DFT results

Cu (111), bare, reaction Et2S → C2H5S* + C2H5* (Et2S = diethyl sulfide), cell footprint 0.88 nm² by r2SCAN+rVV10 (remark: a structure isn't fully relaxed) -> Bader charge of the reacting Cu atom at the transition state 0.19 e, Bader charge of the reacting S atom at the transition state -0.37 e, Bader charge of the reacting C atom at the transition state -0.12 e